Simulation summary

According to harmonic free energies on optB88-vdW//rev-vdW-DF2, an adlayer of atomic Br on Mo/Si-terminated tetragonal MoSi2(110) (1.25 nm² cell) (remark: not checked against measurements; rough, and ignores reactions; a lower bound, as no denser layer was counted) has an equilibrium coverage (200 °C, under 10 Pa of Br2) of 8.8 per nm², an equilibrium coverage (300 °C, under 10 Pa of Br2) of 7.2 per nm² and an equilibrium coverage (400 °C, under 10 Pa of Br2) of 7.2 per nm².

According to harmonic free energies on RPBE//rev-vdW-DF2, O overlayer of adatoms on Si-terminated Mo₅Si₃(110) (1.01 nm² cell) (remark: not checked against measurements; rough, and ignores reactions; a lower bound, as no denser layer was counted) has an equilibrium coverage (200 °C, under 10 Pa of O2) of 23.9 per nm², an equilibrium coverage (300 °C, under 10 Pa of O2) of 23.9 per nm² and an equilibrium coverage (400 °C, under 10 Pa of O2) of 23.9 per nm².

At the harmonic free energies on r2SCAN+rVV10//rev-vdW-DF2 level, an adsorbed layer of oxygen atoms on ScSi(010) (Sc/Si-terminated, unit cell with c < a < b) (1.16 nm² cell) (remark: not checked against measurements; rough, and ignores reactions; a lower bound, as no denser layer was counted) shows an equilibrium coverage (200 °C, under 10 Pa of O2) of 16.3 per nm², an equilibrium coverage (300 °C, under 10 Pa of O2) of 16.3 per nm² and an equilibrium coverage (400 °C, under 10 Pa of O2) of 16.3 per nm².

According to harmonic free energies on rev-vdW-DF2, an adlayer of atomic I on Si/Ti-terminated C54-TiSi2(131) (axes a < b < c) (1.11 nm² cell) (remark: not checked against measurements; rough, and ignores reactions) has an equilibrium coverage (200 °C, under 10 Pa of I2) of 5.4 per nm², an equilibrium coverage (300 °C, under 10 Pa of I2) of 5.4 per nm² and an equilibrium coverage (400 °C, under 10 Pa of I2) of 5.4 per nm².

At the harmonic free energies on optB88-vdW//rev-vdW-DF2 level, atomic I adlayer on Co/Si-terminated CoSi₂(110) (1.21 nm² cell) (remark: not checked against measurements; rough, and ignores reactions; a lower bound, as no denser layer was counted) shows an equilibrium coverage (200 °C, under 10 Pa of I2) of 7.4 per nm² and an equilibrium coverage (300 °C, under 10 Pa of I2) of 7.4 per nm².

At the harmonic free energies on r2SCAN+rVV10//rev-vdW-DF2 level, PF₃ adlayer on Si-terminated NiSi₂(111) (1.15 nm² cell) (remark: not checked against measurements; rough, and ignores reactions) shows an equilibrium coverage (200 °C, under 10 Pa of PF3) of 0.0 per nm², an equilibrium coverage (300 °C, under 10 Pa of PF3) of 0.0 per nm² and an equilibrium coverage (400 °C, under 10 Pa of PF3) of 0.0 per nm².